Simulation summary

At the PBEsol level, the (010) surface of monoclinic Ba$_2$LaNbO$_6$ (C2/m) (film thickness 6.1 Å) shows a surface energy of 0.92 J/m2. At the PBE0@PBE level, a (001) film of SrS (about 12 Å thick, with Ba for the outermost Sr) shows a theoretical band gap of 3.92 eV. At the PBEsol level, the (11-20) surface of rhombohedral CdZnSe$_2$ (R3m) (film thickness 8.3 Å) shows a surface energy of 0.32 J/m2. At the SCAN level, Al2LuYO6 (R32, #155) (remark: doubtful: the cell and its end members may not have kept one structure) shows an energy of mixing from YAlO3 and LuAlO3 in the R-3c structure of 3.796 meV/atom. According to rev-vdW-DF2, a neutral Mo-on-Te antisite in TaMoSe2Te2 (P-6m2) (24-atom cell) has a mean outward shift of the defect site's first shell of neighbours of -0.191 Å and a largest shift of a host atom of 0.207 Å. According to PBEsol, a neutral Ge vacancy (VGe) (next to 3 Ge and 1 Si) in monoclinic SiGe (P2$_1$/m) (64-atom supercell under +2% (001) biaxial strain ({110} of the parent cubic lattice)) has a mean outward shift of the defect site's first shell of neighbours of -0.338 Å and a largest shift of a host atom of 0.378 Å. At the SevenNet-0 (machine-learned potential) level, the (110) surface of orthorhombic Be$_3$ZnO$_4$ (Amm2) (film thickness 6.4 Å) shows a surface energy of 1.04 J/m2. According to PBE, the (0001) surface of hexagonal diamond Si (P63/mmc) (9.5 Å film, hydrogen-capped) has an ionization energy of 4.65 eV. At the LDA level, NaAgPtH4 (I-4m2) shows a theoretical band gap of 0.00 eV. According to PBEsol, hexagonal CaAgP (P-62m) has a bulk modulus of 78 GPa. At the PBEsol level, the (11-20) surface of HfZrCN (P3m1) (6.4 Å film) shows a work function of 3.55 eV. At the r2SCAN level, the (100) surface of orthorhombic WTiO$_4$ (Pmma) (film thickness 7.9 Å) shows a work function of 4.54 eV.